Calculated properties

ferruccite (sodium fluoroborate) (space group Cmcm)
functional: r2SCAN
Bader volume averaged over Na sites: 8.2 Å3
Bader volume averaged over B sites: 1.0 Å3
Bader volume averaged over F sites: 15.1 Å3

MgHf2Ir3 (space group P4/mmm)
functional: r2SCAN
Bader volume averaged over Mg sites: 5.2 Å3
Bader volume averaged over Hf sites: 11.9 Å3
Bader volume averaged over Ir sites: 23.6 Å3

MgAgZn2 (space group Pmmn)
functional: r2SCAN
Bader volume averaged over Mg sites: 5.9 Å3
Bader volume averaged over Ag sites: 22.5 Å3
Bader volume averaged over Zn sites: 17.8 Å3

C12H18NiO4 (space group P-1)
functional: r²SCAN+rVV10
Bader volume averaged over Ni sites: 11.1 Å3
Bader volume averaged over H sites: 6.4 Å3
Bader volume averaged over C sites: 9.0 Å3
Bader volume averaged over O sites: 14.1 Å3

BaRh4As12 (space group Im-3)
functional: r2SCAN
Bader volume averaged over Ba sites: 22.9 Å3
Bader volume averaged over Rh sites: 17.1 Å3
Bader volume averaged over As sites: 19.2 Å3

Ca(BF4)2 (space group R-3)
functional: r²SCAN+rVV10
Bader volume averaged over Ca sites: 11.8 Å3
Bader volume averaged over B sites: 1.0 Å3
Bader volume averaged over F sites: 13.5 Å3

FrPdAtO6 (space group P312)
functional: r2SCAN
Bader volume averaged over Fr sites: 41.8 Å3
Bader volume averaged over Pd sites: 10.9 Å3
Bader volume averaged over At sites: 12.2 Å3
Bader volume averaged over O sites: 15.9 Å3

ordered AcGa0.5Al0.5O3 (space group Fm-3m)
functional: r2SCAN
Bader volume averaged over Ga sites: 6.6 Å3
Bader volume averaged over Al sites: 3.2 Å3
Bader volume averaged over Ac sites: 19.1 Å3
Bader volume averaged over O sites: 11.8 Å3

Cu5Au (space group P4/mmm)
functional: r2SCAN
Bader volume averaged over Cu sites: 11.6 Å3
Bader volume averaged over Au sites: 17.3 Å3

TbPdZn (space group P-62m)
functional: r2SCAN
Bader volume averaged over Tb sites: 17.2 Å3
Bader volume averaged over Pd sites: 23.7 Å3
Bader volume averaged over Zn sites: 17.5 Å3

Sc2TiPt9 (space group P4/mmm)
functional: r2SCAN
Bader volume averaged over Sc sites: 9.1 Å3
Bader volume averaged over Ti sites: 8.8 Å3
Bader volume averaged over Pt sites: 17.7 Å3

vanadyl difluoride (VOF2) (space group Cc)
functional: r²SCAN+U
Bader volume averaged over V sites: 7.1 Å3
Bader volume averaged over O sites: 14.8 Å3
Bader volume averaged over F sites: 13.7 Å3

Ta12Sn3As (space group Pmmm)
functional: r2SCAN
Bader volume averaged over Ta sites: 17.3 Å3
Bader volume averaged over Sn sites: 20.9 Å3
Bader volume averaged over As sites: 19.8 Å3

Sr2GaSnN (space group P21/m)
functional: r²SCAN+rVV10
Bader volume averaged over Sr sites: 20.2 Å3
Bader volume averaged over Ga sites: 21.1 Å3
Bader volume averaged over Sn sites: 44.6 Å3
Bader volume averaged over N sites: 20.4 Å3

alpha-metaboric acid (H3B3O6)
functional: r²SCAN+rVV10
Bader volume averaged over H sites: 1.6 Å3
Bader volume averaged over B sites: 1.5 Å3
Bader volume averaged over O sites: 17.1 Å3

ZrTiZn6 (space group P-6m2)
functional: r2SCAN
Bader volume averaged over Zr sites: 14.7 Å3
Bader volume averaged over Ti sites: 11.6 Å3
Bader volume averaged over Zn sites: 16.0 Å3

RbAgMnCl4 (space group P21/m)
functional: r²SCAN+U+rVV10
Bader volume averaged over Rb sites: 28.0 Å3
Bader volume averaged over Ag sites: 20.6 Å3
Bader volume averaged over Mn sites: 13.1 Å3
Bader volume averaged over Cl sites: 31.2 Å3

La5Pd5Cu2 (space group C2/m)
functional: r2SCAN
Bader volume averaged over La sites: 22.8 Å3
Bader volume averaged over Pd sites: 26.4 Å3
Bader volume averaged over Cu sites: 17.9 Å3

Ba3FeTa2O9 (space group C2/m)
functional: r²SCAN+U
Bader volume averaged over Ba sites: 21.5 Å3
Bader volume averaged over Fe sites: 9.3 Å3
Bader volume averaged over Ta sites: 9.0 Å3
Bader volume averaged over O sites: 12.9 Å3

YCu2In (space group P63/mmc)
functional: r2SCAN
Bader volume averaged over Y sites: 15.5 Å3
Bader volume averaged over Cu sites: 17.8 Å3
Bader volume averaged over In sites: 23.1 Å3

RbNaAgSb (space group P21/m)
functional: r²SCAN+rVV10
Bader volume averaged over Rb sites: 29.6 Å3
Bader volume averaged over Na sites: 11.5 Å3
Bader volume averaged over Ag sites: 28.4 Å3
Bader volume averaged over Sb sites: 54.3 Å3

SrMgIn2 (space group Pnma)
functional: r2SCAN
Bader volume averaged over Sr sites: 21.4 Å3
Bader volume averaged over Mg sites: 11.2 Å3
Bader volume averaged over In sites: 39.5 Å3

Mn4O7 (space group P-1)
functional: r²SCAN+U
Bader volume averaged over Mn sites: 7.3 Å3
Bader volume averaged over O sites: 11.5 Å3

Ag2Zn3Al (space group C2/m)
functional: r2SCAN
Bader volume averaged over Ag sites: 18.5 Å3
Bader volume averaged over Zn sites: 15.5 Å3
Bader volume averaged over Al sites: 13.1 Å3